Calculated properties

| Compound | Case | Functional | Remark | Quadrupole coupling C_Q of ¹⁷O [MHz] |
|---|---|---|---|---|
| amorphous ternary oxide containing indium and gallium in a mole ratio of 3 to 1 | O atom (bonded to 4 In; 2.77 Å from the defect) at interstitial H (charge -1; as a hydroxyl; nearest metals In at 2.5 Å, In at 2.5 Å, In at 2.8 Å, In at 3.0 Å and In at 3.1 Å) | HSE06 on r²SCAN geometries | such values missed their lab check; a learned potential made the glass; it may ionize in a larger cell; metals trap two of the electrons, and in HSE06 such forms are almost never as stable as charge +1; includes a lasting rearrangement of the glass | -2.48 |
| melt-quenched amorphous InGaZnO4 (quench rate 270 K/ps) | O atom (bonded to 1 In, 1 Ga and 1 Zn at 1.80 to 2.15 Å), defect-free, quenched sample 3 | HSE06 on r²SCAN geometries | such values missed their lab check; a learned potential made the glass | 5.74 |
| non-crystalline In–Ga–Zn oxide with [In]:[Ga]:[Zn] = 2:1:2 | O atom (bonded to 2 In and 1 Zn; 2.81 Å from the defect) at an O vacancy holding one H (charge +1; as H on metal; the missing O was bonded to 1 In, 1 Ga and 1 Zn; nearest metals Ga at 1.8 Å, Zn at 1.9 Å, In at 2.2 Å, In at 3.5 Å and Ga at 3.5 Å) | HSE06 on r²SCAN geometries | such values missed their lab check; a learned potential made the glass | 4.95 |
| non-crystalline In–Ga–Zn oxide with [In]:[Ga]:[Zn] = 2:1:1 | O atom (bonded to 4 In at 2.09 to 2.29 Å), defect-free, quenched sample 6 | LAK on r²SCAN geometries | such values missed their lab check; a learned potential made the glass | -1.66 |